First-principles data

FePt4Au (P4/mmm) / r²SCAN / average QTAIM atomic volume of Fe: 9.7 Å^3 / average QTAIM atomic volume of Pt: 16.4 Å^3 / average QTAIM atomic volume of Au: 16.0 Å^3
AgNiTe4 (P2/m) / r²SCAN+rVV10 / C_abs/V of a small sphere in water (400–700 nm): 18 μm²/μm³ / C_abs/V of a small sphere in water (700–1350 nm): 3.1 μm²/μm³
ThPuP2 (R-3m) / r²SCAN / magnetic moment per atom: 0.00 μB/atom
CoPd2Te6 (P-31m) / r²SCAN+rVV10 / calculated band-gap energy: 0.00 eV
TlMnSnBr5 (C2/c) / r²SCAN+U+rVV10 shifted to the HSE06 gap / direct absorption onset at α = 1 μm⁻¹: 3.44 eV / calculated absorption onset energy minus bandgap: 0.15 eV / direct absorption onset at α = 10 μm⁻¹: 3.68 eV / direct-transition absorption coefficient α(589 nm): 0.00 per μm / photovoltaic efficiency limit of a 0.5 μm film from direct optical transitions: 1.4 %
MgIr (C2/m) / r²SCAN / Fermi-level density of states: 0.28 per eV per atom
Hf2Rh2Ag (P4/mbm) / r²SCAN / wavelength at the reflectance minimum: 440 nm / R_min at the reflectivity dip: 41 %
YScNb2Ge2 (P4mm) / r²SCAN / average QTAIM atomic volume of Y: 16.5 Å^3 / average QTAIM atomic volume of Sc: 13.2 Å^3 / average QTAIM atomic volume of Nb: 17.7 Å^3 / average QTAIM atomic volume of Ge: 27.9 Å^3